Calculated properties

Calculations on AuBaGe₂ (Cmcm) with GGA-PBEsol yield an average DOS within approximately ±0.2 eV of the Fermi level of 0.403 states/eV per atom.